| Compound | Symmetry | Method | Result |
|---|---|---|---|
| hexagonal MgMn6Si6 | No. 191 | r2SCAN | (ρλ)_max (worst transport axis) 36.7 ×10⁻¹⁶ Ω m² |
| tetragonal HfCo2SiB | No. 107 | r2SCAN | (ρλ)_max (worst transport axis) 15.5 ×10⁻¹⁶ Ω m² |
| orthorhombic CuAgAl2 | No. 63 | r2SCAN | (ρλ)_max (worst transport axis) 17.1 ×10⁻¹⁶ Ω m² |
| orthorhombic BaPd3In | No. 74 | r2SCAN | (ρλ)_max (worst transport axis) 34.8 ×10⁻¹⁶ Ω m² |
| tetragonal Nb3P | No. 86 | r2SCAN | (ρλ)_max (worst transport axis) 27.5 ×10⁻¹⁶ Ω m² |
| triclinic MnAu8Al2 | No. 2 | r2SCAN | (ρλ)_max (worst transport axis) 18.0 ×10⁻¹⁶ Ω m²; current spin polarization 5 % |
| hexagonal TaCoGa | No. 189 | r2SCAN | (ρλ)_max (worst transport axis) 257 ×10⁻¹⁶ Ω m²; current spin polarization 90 % |
| orthorhombic CrCo2Ir | No. 63 | r2SCAN | (ρλ)_max (worst transport axis) 14.4 ×10⁻¹⁶ Ω m²; current spin polarization -11 % |
| tetragonal La2Ir3PdGe4 | No. 115 | r2SCAN | (ρλ)_max (worst transport axis) 53.5 ×10⁻¹⁶ Ω m² |
| Ta2PtC | R-3m | r2SCAN | (ρλ)_max (worst transport axis) 25.3 ×10⁻¹⁶ Ω m² |
| orthorhombic Ca2Rh2As | No. 43 | r2SCAN | (ρλ)_max (worst transport axis) 58.7 ×10⁻¹⁶ Ω m² |
| tetragonal Cs2CdF5 | No. 123 | r2SCAN | (ρλ)_max (worst transport axis) 184 ×10⁻¹⁶ Ω m²; current spin polarization -100 % |
| Sr2Pt3GaAl4 | P-4m2 | r2SCAN | (ρλ)_max (worst transport axis) 36.5 ×10⁻¹⁶ Ω m² |
| orthorhombic Sr3SnGe3 | No. 63 | r2SCAN | (ρλ)_max (worst transport axis) 66.7 ×10⁻¹⁶ Ω m² |
| hexagonal TbPdZn | No. 189 | r2SCAN | (ρλ)_max (worst transport axis) 20.1 ×10⁻¹⁶ Ω m² |
| orthorhombic BaGeP | No. 51 | r2SCAN+rVV10 | (ρλ)_max (worst transport axis) 45.4 ×10⁻¹⁶ Ω m² |
| rhombohedral ZrTi2Co9 | No. 166 | r2SCAN | (ρλ)_max (worst transport axis) 15.1 ×10⁻¹⁶ Ω m²; current spin polarization 41 % |
| tetragonal Y2GeS | No. 141 | r2SCAN | (ρλ)_max (worst transport axis) 71.9 ×10⁻¹⁶ Ω m² |
| hexagonal NdAuSn | No. 186 | r2SCAN | (ρλ)_max (worst transport axis) 161 ×10⁻¹⁶ Ω m² |
| tetragonal CaMg8Ir4 | No. 139 | r2SCAN | (ρλ)_max (worst transport axis) 22.8 ×10⁻¹⁶ Ω m² |
| monoclinic Y4AgTe2Se | No. 10 | r2SCAN+rVV10 | (ρλ)_max (worst transport axis) 36.3 ×10⁻¹⁶ Ω m² |
| Ba4Pt2I | R-3m | r2SCAN+rVV10 | (ρλ)_max (worst transport axis) 123 ×10⁻¹⁶ Ω m² |
| tetragonal Sc3TiPt12 | No. 123 | r2SCAN | (ρλ)_max (worst transport axis) 16.6 ×10⁻¹⁶ Ω m² |
| monoclinic Ba2Mg3Ge4 | No. 12 | r2SCAN | (ρλ)_max (worst transport axis) 74.8 ×10⁻¹⁶ Ω m² |
| orthorhombic SrPdCd2 | No. 63 | r2SCAN | (ρλ)_max (worst transport axis) 26.0 ×10⁻¹⁶ Ω m² |
| hexagonal Y6RuTe2 | No. 189 | r2SCAN+rVV10 | (ρλ)_max (worst transport axis) 40.7 ×10⁻¹⁶ Ω m² |
| ZrRhGa | P-62m | r2SCAN | (ρλ)_max (worst transport axis) 27.3 ×10⁻¹⁶ Ω m² |
| orthorhombic Nb (niobium) | No. 70 | r2SCAN | (ρλ)_max (worst transport axis) 6.24 ×10⁻¹⁶ Ω m² |
| hexagonal Zr5Ge4 | No. 193 | r2SCAN | (ρλ)_max (worst transport axis) 31.0 ×10⁻¹⁶ Ω m² |
| monoclinic TiTa3Nb6 | No. 11 | r2SCAN | (ρλ)_max (worst transport axis) 10.3 ×10⁻¹⁶ Ω m² |
| TiIrPdAl | I-4m2 | r2SCAN | (ρλ)_max (worst transport axis) 50.1 ×10⁻¹⁶ Ω m² |
| orthorhombic Ca2Co2Rh3B4 | No. 69 | r2SCAN | (ρλ)_max (worst transport axis) 21.7 ×10⁻¹⁶ Ω m² |